Computed values

MgZn₄CdO₆ [C2] by revPBE+D3(BJ) => m_e* 0.18 m0
SnPtS₄ [C2/m], isolated sheet, 2 layers thick by rev-vdW-DF2 => m_e* 0.52 m0
Ga₄Sc₂AlInO₁₂ [P1] by DFT-r2SCAN => m_e* 0.34 m0
Ga₂TeSe [R3m], isolated sheet, 1 ML by DFT (LDA) => m_e* 0.15 m0
KSbSe₂ [P2/c] by SCAN => m_e* 0.39 m0
WMoTe₄ [Pmma] by rev-vdW-DF2 (remark: doubtful) => m_e* 0.49 m0
Sb₂OTe₂ [C2/m], isolated sheet, 1 ML by PBE+D3(BJ) => m_e* 0.79 m0
Sc3InO6 [Pc] by DFT-r2SCAN => m_e* 0.61 m0